According to PBEsol+DMFT, LaCuO3 (space group R-3c, #167) has a largest local d moment surviving at long times in the paramagnet of 0.111 μB, an instantaneous d-shell moment (maximum over sites) of 0.941 μB and a quasi-particle mass in units of the bare band mass of 1.322.

According to PET-OMAD-S+D3(BJ) (machine-learned potential), β-V2O5 (space group P21/m) has a lowest q = 0 optical phonon frequency ν_opt (minus sign if imaginary) of 98.62 cm-1.

According to DFT (r2SCAN), beta-TiCu3 (uniaxial [010] strain of -3%, laterally clamped) has a mean density of states in a window of roughly ±0.2 eV centred on EF of 0.613 states/eV per atom, a total energy per atom referenced to zero strain of 8.687 meV/atom and a tension-positive uniaxial stress of -7.730 GPa.

At the DFT (r2SCAN) level, CaB2HfO6 (space group R-3c) (-2.4% biaxial strain in the (0001) plane) shows a static dielectric constant ε0 of 10.

At the SCAN level, Rh5Au4 (space group I4/mmm, #139) (remark: doubtful: it includes the strain energy of another functional's geometry) shows a ΔEf of 0.2 eV/atom.

According to PET-OMAD-S (machine-learned potential), SrTiN2 (space group P4/nmm, #129) has a ΔEf of -1.5 eV/atom.

At the DFT (PBEsol) level, Fe6Ga2C (space group P4/mmm, #123) (remark: without LO-TO splitting) shows a highest optical phonon frequency at Γ of 670 cm-1.

At the DFT (r2SCAN) level, Cd2SPo (space group I-42d, #122) shows a CBM effective mass of 0.05 m_0.

At the EAM (force field) level, TaMoNiAl (space group F-43m, #216) shows a polycrystalline longitudinal sound velocity of 4.084 km s⁻¹, a shear sound speed (polycrystalline) of 1.792 km s⁻¹ and a Debye temperature from elastic wave velocities of 240.7 K.

At the DFT (r2SCAN) level, VB3 (space group C2/m, #12) shows a bulk resistivity at room temperature of 14 micro-ohm cm.

According to DFT-LDA, NiZnGa (space group Amm2, #38) has a ΔEf of -0.3 eV/atom.

At the DFT (r2SCAN) level, Ti4Fe (space group I4/m, #87) shows a mean density of states in a window of roughly ±0.2 eV centred on EF of 1.212 states/eV per atom.

According to DFT (PBEsol), SbBPAs (space group Pmm2) has a lowest q = 0 optical phonon frequency ν_opt (minus sign if imaginary) of 79.94 cm-1.

According to hybrid DFT (HSE06), Si4GeSn3 (space group Cm) has a volume of 25 Å³ per atom.

At the hybrid DFT (HSE06) level, ZrCuIn2 (space group P4/mmm) (on the lattice of ZrAgIn2) (remark: without LO-TO splitting) shows a highest optical phonon frequency at Γ of 194 cm-1.

At the DFT (r2SCAN) level, hcp Al (-1.6% uniaxial strain parallel to [0001]) shows a mean density of states in a window of roughly ±0.2 eV centred on EF of 0.383 states/eV per atom, an average vF of 15.31 10⁵ m/s and a tension-positive uniaxial stress of -2.610 GPa.